HSE predicts that monoclinic NbPd (#12) has a density of states within about 0.2 eV of the Fermi level of 0.520 states/eV per atom and a mean Fermi velocity of 5.313 10⁵ m/s.
GGA-PBEsol gives the (10-11) rhombohedral Fe2Co3 surface (#166) (6.4 Å slab) (remark: not the ground state) a density of states within about 0.2 eV of the Fermi level of 1.065 states/eV per atom, a spin polarisation near the Fermi level of -64.61 % and a largest spin moment on one atom of 2.735 μB.